Compound & Space group & Theory & Volume [A^3/atom] \\
\hline
WB4 & P63/mmc & HISS+SOC & 8 \\